DFT-PBE run on ZnO, +1% [0001] uniaxial strain finished: lowest optical phonon at the zone centre (negative if imaginary) = 92.67 cm⁻¹
MACE-MPA-0 (machine-learned potential) run on Ca4BiSbO (I4mm) finished: lowest optical phonon at the zone centre (negative if imaginary) = 65.87 cm⁻¹